Simulation summary

alpha-Al2O3 (R-3c) by derived from r2SCAN and from the RPA on formation and cohesion (on r2SCAN's orbitals) => excess of the RPA's formation energy over the functional's -0.102 eV per atom